Computed values

With PET-OMat-S (machine-learned potential), we obtain for the (100) surface of YRhAu2 (I4/mmm) (6.0 Å film) a surface energy per unit area of 1.46 J m-2.
With r2SCAN, we obtain for Ag substituting for Cu in SrCu4As2 (P42/mnm) (1 in 16) an a-axis lattice constant of 7.666 angstrom, a c-axis lattice parameter of 3.955 angstrom, an average of the 9 shortest interatomic distances from the doping site of 2.752 angstrom and a relative change in mean atomic volume of 1.692 %.
With r2SCAN, we obtain for C₃STi₄ (P6₃/mmc) an a-axis lattice constant of 3.141 angstrom and a c-axis lattice parameter of 21.15 angstrom.
With r2SCAN, we obtain for MoIr₂Co intermetallic (I4/mmm) an electronic DOS in a window of about ±0.2 eV centered on the Fermi energy of 0.535 states/eV per atom, a mean Fermi speed of 4.997 10⁵ m/s, a spin polarization ratio near the Fermi energy of -8.62 % and a largest atomic spin magnetic moment of 1.782 Bohr magnetons.